First-principles data

Compound, Symmetry, Method, Mean Au-site bond distance (CN = 3) [Å]
monoclinic Au₂CO₃, P2₁/m, DFT-PBEsol, 2.288